Computed values

Within PBEsol, a (100)-oriented Rh3Sn surface (No. 139) (7.9 Å film) is found to have a γ_surf of 1.97 J m-2.